Calculated properties

compound  space group  system  functional  result
CuCoS$_2$  P2$_1$/m, #11  -  r2SCAN  volume per atom 16.0 Å3/atom
HfTiZnIn  P4mm, #99  -1.2% biaxial strain in the (001) plane  MS-B86bl  density of states N(E) averaged over approximately E$_F$ ± 0.2 eV 0.944 states/eV per atom; mean Fermi speed 2.851 10⁵ m/s; elastic strain energy 1.646 meV per atom; direction-averaged in-plane stress σ$_{ip}$ (positive for tension) -1.655 GPa